Computed values

## F-modified alpha-Al₂O₃(0001) carrying 15.3 bridging F per nm², after each of 1.5 O per nm² was replaced by 2 F, surface unit cell of 1.37 nm²
r2SCAN+rVV10 results
remark: a rebuilt layer, which a real surface needn't reach; from a provisional projection
mean ICOHP of the intact back bonds to F before the modification (lifted surface Al bonded to 2 F of the added atoms): -4.84 eV
mean ICOHP of the intact back bonds to F after the modification (lifted surface Al bonded to 2 F of the added atoms): -4.33 eV

## Co(0001) carrying one adatom, reaction Co* + 3 PF3(g) → Co(PF3)3(g) at the added Co atom (originally bonded to 3 Co), surface unit cell of 1.31 nm²
RPBE//r2SCAN+rVV10 results
remark: not checked against measurements
overall reaction energy per atom removed: -0.19 eV

## WF₆ adsorbed on the clean Ir(111) surface, adsorbed as the whole molecule, 0.98 per square nanometre
r2SCAN+rVV10 results
deformation energy of the surface: 0.00 eV
deformation energy of the adsorbate: 0.01 eV
interaction energy of the deformed adsorbate and surface: -0.46 eV
nonlocal dispersion term of the adsorption energy: -0.34 eV

## reduced-density amorphous InGaZnO₄ (ρ = 5.53 g cm⁻³), O atom (neighbours Ga at 1.82 Å (which has 4 O), Zn at 2.04 Å (5 O), In at 2.20 Å (5 O), Zn at 2.23 Å (3 O); 2.74 Å from the defect) at interstitial H (charge -1; as H on metal; nearest metals Zn at 1.6 Å, Zn at 2.0 Å, Zn at 2.6 Å, Ga at 3.1 Å and Ga at 3.2 Å)
LAK ΔSCF on r2SCAN geometries results
remark: not checked against measurements; a learned potential made the glass; usually not the lowest form at this charge; without the cell's charged background, about 0.2 eV higher per unit of positive charge
core-level O 1s binding-energy shift (relative to its element's mean in the defect-free film): -0.55 eV

## wurtzite GaN (space group P63mc), P on N's site next to interstitial H, charge -1
DFT (r2SCAN) results
remark: such values missed their lab check, which had only other elements
initial-state Ga 2p binding-energy shift from the perfect crystal (one atom 0.3 Å from the defect's centre): -0.80 eV
initial-state Ga 2p binding-energy shift from the perfect crystal (mean over 2 atoms 3.1 Å from the defect's centre, the lower in value of 2 sorts there): -0.59 eV
initial-state Ga 2p binding-energy shift from the perfect crystal (one atom 3.1 Å from the defect's centre, the higher in value of 2 sorts there): -0.34 eV
initial-state Ga 2p binding-energy shift from the perfect crystal (mean over 2 atoms 3.4 Å from the defect's centre): -0.23 eV
initial-state Ga 2p binding-energy shift from the perfect crystal (one atom 3.5 Å from the defect's centre): -0.24 eV
initial-state Ga 2p binding-energy shift from the perfect crystal (one atom 4.4 Å from the defect's centre): -0.27 eV

## monoclinic HfO₂ (space group P2₁/c), Au incorporated on the Hf sublattice (Au_Hf), overall spin moment 1 μB when the defect charge is -2, 0 μB when it is -3
HISS results
remark: it has rearranged away from the named sites; this method missed its lab check
transition level above valence band (-2/-3): 4.33 eV
transition level below conduction band (-2/-3): 2.24 eV

## β-Si₃N₄, interstitial Al (Alᵢ), at the energy minimum of the migration path
DFT (r2SCAN) results
remark: not checked against measurements
lowest principal value of the elastic dipole (positive if it expands the crystal) (charge +3, Fermi level at the valence band top): 1.2 eV
middle principal value of the elastic dipole (positive if it expands the crystal) (charge +3, Fermi level at the valence band top): 1.2 eV
highest principal value of the elastic dipole (positive if it expands the crystal) (charge +3, Fermi level at the valence band top): 3.7 eV

## alpha-quartz SiO2 (space group P3221), Fe on Si's site, charge -1, spin 5/2, about C2 symmetry, nucleus: Fe with 4 O at 1.83 to 1.84 Å, part of the defect and with the most spin
hybrid DFT (HSE06) results
net spin on the atom (in its Voronoi cell): 4.256 electrons
net s spin on the atom (in its PAW sphere): 0.012 electrons
net p spin on the atom (in its PAW sphere): 0.068 electrons
net d spin on the atom (in its PAW sphere): 4.121 electrons

## BH₂OC(CH₃)(CHC(CH₃)(O))/Mo(111)
r2SCAN+rVV10//rev-vdW-DF2 results
remark: the same calculation in rev-vdW-DF2 missed its lab check on binding energies
harmonic free energy of adsorption at 10 Pa (200 °C): -2.19 eV
harmonic free energy of adsorption at 10 Pa (300 °C): -1.89 eV
harmonic free energy of adsorption at 10 Pa (400 °C): -1.59 eV

## 2H-WS2 (space group P63/mmc), vacancy of W next to a vacancy of W, 2H polytype, at the measured lattice, charge 0, atom: W with 7 S at 2.39 to 2.83 Å, 2.8 Å from the defect
HSE06 ΔSCF on r2SCAN geometries results
remark: such values missed their lab check, which had only other elements
core-level W 4f binding-energy shift (relative to the perfect crystal): 0.36 eV

## the reaction CH2CHCCHCHCHC* → CHCHCCHCHCHC* + H* on Rh(111)
rev-vdW-DF2 results
C-H distance in the transition state (breaking bond): 1.59 Å
magnitude of the transition state's imaginary frequency (rigid slab): 762 cm-1
net Bader charge on the adsorbate in the transition state: -0.66 e
zero-point correction to the forward barrier: -0.14 eV

## monoclinic AuAl (space group P2₁/m)
RPBE + Boltzmann transport results
remark: the same calculation in r2SCAN missed its lab check
phonon-limited resistivity at 373 K (xx, along a): 24.0 μΩ cm
phonon-limited resistivity at 373 K (yy, along b): 18.8 μΩ cm
phonon-limited resistivity at 373 K (zz): 10.5 μΩ cm
phonon-limited resistivity at 373 K (xz): 1.20 μΩ cm
phonon-limited resistivity at 373 K (averaged over directions): 15.7 μΩ cm

## the reaction Nb(Cp)* → Nb* + (Cp)* on Si-terminated NbSi2(10-12)
r2SCAN+rVV10//rev-vdW-DF2 results
remark: this method puts whole depositions too far uphill; the surface itself rearranges
reaction energy (each species adsorbed separately): 1.96 eV

## clean TiN(100) surface, reaction WF6 → WF5* + F*, surface cell area 1.16 nm², p = 10 Pa
transition-state theory on r2SCAN+rVV10 results
remark: this method missed its lab check on sticking probabilities; the path was followed in a higher electronic state
log10 of the net rate per site in s⁻¹, ignoring competing reactions (150 °C): 4.2
log10 of the net rate per site in s⁻¹, ignoring competing reactions (250 °C): 4.1
log10 of the net rate per site in s⁻¹, ignoring competing reactions (350 °C): 4.1
log10 of the net rate per site in s⁻¹, ignoring competing reactions (450 °C): 4.1

## Mo native oxide, modeled as a-MoO₃ with 4.1 OH/nm², MoO2Cl2 adsorbed on a full inhibitor layer of (dimethylamino)trimethylsilane (bound by SiMe3(NMe2) + H* → SiC3H9* + C2H7N; 2.7 per nm²), 1.46 nm² surface unit cell
HSE06-D3(BJ)//r2SCAN+rVV10 results
remark: not checked against measurements; a surface atom is drawn up, over an unknown barrier; one patch of a glass that a learned potential made
molecular adsorption energy (negative if bound): -0.45 eV

## the aqueous cleavage of the Al-O bond of Al(OH)2(H2O)-OSi(OH)3 (a cluster model of a silicate of Al) by NH2OH (by its O), 3 further explicit waters, etchant at 1 mol/L, a path on which the metal first binds the new group
B3LYP-D4/C-PCM results
remark: this method missed its lab check; the metal has fewer neighbors than in many solids, so may react far more easily than its film; the metal may hold too few waters; ωB97M-V's barriers on metals are below measured ones; forms with a further bridge, which can be much lower, were left out
Gibbs energy rise at 25 °C (between the two points that set ωB97M-V's barrier): 64.7 kJ/mol

## gas-phase dissociative electron attachment e⁻ + Ta(CH2Ph)Cl4 → Ta(CH2Ph)Cl3⁻ + Cl
PBE0-D3(BJ)//ωB97X-D3(BJ) results
remark: not checked against measurements
thermochemical threshold energy at 0 K: 1.88 eV

## isolated Ru adatom on Ag(100)
transition-state theory on PBEsol with r2SCAN+rVV10's prefactor results
remark: the same calculation in r2SCAN+rVV10 missed its lab check on barriers; the prefactor is assumed, and may be tenfold off
rate per path of exchange with a surface atom (25 °C): 12000 s⁻¹
rate per path of exchange with a surface atom (100 °C): 620000 s⁻¹
rate per path of exchange with a surface atom (250 °C): 5.6e+07 s⁻¹
rate per path of exchange with a surface atom (400 °C): 6.8e+08 s⁻¹

## Hf(NEtMe)4 adsorbed on bare Ru(0001), coverage 0.63 per nm², intact
rev-vdW-DF2 results
remark: the same calculation in r2SCAN+rVV10 missed its lab check
adsorption energy (negative if bound): -3.34 eV

## bare tungsten(110), isopropoxodimethylaluminium adsorbed, 1.13 nm² surface unit cell
rev-vdW-DF2//r2SCAN+rVV10 results
remark: this method missed its lab check on desorption
molecular adsorption energy (negative if bound): -2.58 eV

## the gas-phase reaction HfCl3(NHiPr) → HfHCl3 + HN=CMe2
transition-state theory on PBE0-D3(BJ) results
remark: not checked against measurements; the saddle lies below the separated products
log10 of the high-pressure rate constant in s⁻¹ (200 °C): -5.1
log10 of the high-pressure rate constant in s⁻¹ (300 °C): -1.1
log10 of the high-pressure rate constant in s⁻¹ (400 °C): 1.0

## gaseous MoO2Me, name: methyldioxomolybdenum
B2GP-PLYP-D3(BJ)//ωB97X-D3(BJ) results
remark: not checked against measurements; a ground state's spin is unsure
adiabatic electron affinity: 1.70 eV

## polar orthorhombic (Pca21) Hf0.5Zr0.5O2 with Ce on 6.25% of the cation sites, (111) film at +3% biaxial strain, one quasi-random Hf15Zr15Ce2O64 cell, single domain, axis 1 the long one and 3 along the polarization as counted from fluorite
r2SCAN+rVV10 results
clamped-ion piezoelectric constant e33: 0.60 C/m²
internal-strain part of the piezoelectric constant e33: -2.54 C/m²
clamped-ion elastic constant C33: 408 GPa

## α-quartz GeO₂, interstitial N (Nᵢ) diffusion, path: the lowest for long-range travel, charge -1
hybrid DFT (HSE06) results
remark: a rival form or path lies close; not checked against measurements
migration volume (positive if pressure raises the barrier): -10.6 Å³
slope of the migration barrier with tensile biaxial strain in the (001) plane: 66 meV/%
slope of the migration barrier with tensile strain under uniaxial stress along [100] (minimum over orientations): 1 meV/%
slope of the migration barrier with tensile strain under uniaxial stress along [100] (maximum over orientations): 51 meV/%

## SiC (space group P63mc), double Shockley stacking fault (6,2) on (0001), 4H polytype, Zhdanov numbers counted towards the Si face, under 2% tensile biaxial strain in the plane
PBEsol on r2SCAN geometries results
remark: not checked against measurements
fault energy: -1.4 mJ/m²

## H loss from SiH₄* to form SiH₃* and H* on the Si-terminated (111) facet of C54-type TiSi₂ already bearing 17.6 Ti adatoms per nm², 1.36 nm² surface supercell
harmonic transition-state theory on RPBE//rev-vdW-DF2 results
remark: the program warned about an electronic state; the saddle is mainly another motion than the bond's breaking
log10 of the reaction probability per collision from the gas (300 °C): -2.6

## gaseous Lu(OH)3, name: trihydroxolutetium
ωB97X-D3(BJ) results
Lu-O distance (center to ligand): 1.993 Å
O-Lu-O angle: 120 degrees

## β-Ga₂O₃, N–vacancy defect pair (N_O–V_O), charge +2, spin 1/2, on the O site with 4 Ga at a mean 2.01 Å and the O site with 3 Ga at a mean 1.87 Å, about C1 symmetry, nucleus: Ga with 4 O at 1.83 to 1.87 Å, 3.33 Å from the atom with the most spin
DD-PBE0 on HSE06 geometries results
quadrupole coupling eQVzz/h of ⁶⁹Ga: -16.9 MHz
net spin on the atom (in its Voronoi cell): -0.001 electrons

## Pd2Si (space group P-62m), (0001) surface, outer planes as cut: Pd3Si2/Pd3Si/Pd3Si2/Pd3Si at depths of 0.0/1.7/3.5/5.2 Å
optB88-vdW//rev-vdW-DF2 results
remark: not checked against measurements
work function: 4.7 eV
measured: Pd2Si (P-62m): work function = 5.1 eV (approximate mid-value of reported values)

## MoSi2 (space group I4/mmm), randomly placed Mo atoms on Si sites, 3.2 per 100 lattice sites, or 5% of the Si sites, atoms at rest, averaged over directions
LDA + Kubo-Greenwood on PBEsol geometries results
remark: not checked against measurements; the true value may be far higher, owing to localization; the host has few or slow carriers, so it may be off severalfold; run without spin, though such a defect may be magnetic
residual resistivity: 379 μΩ cm
residual resistivity per defect concentration: 120 μΩ cm per % of sites

## 2H-MoS2 (space group P63/mmc), O on S's site next to a vacancy of S, 2H polytype, at the measured lattice, charge 0, C3v symmetry, local vibrational mode: the 2nd highest of 2, 2-fold degenerate
RPBE results
remark: may lie within the host's longitudinal optical band
harmonic wavenumber: 485 cm-1

## perovskite LaScO3, (111) film at 0% biaxial strain, space group Pnma, pseudocubic axes a ≤ b ≤ c, single domain at 0 K and fixed strain
DFT-PBEsol results
remark: not checked against measurements; functionals give different space groups
mean static permittivity: 32.4
static permittivity normal to the film: 31.3
static permittivity along a: 32.8
static permittivity along b: 32.2
static permittivity along c: 32.2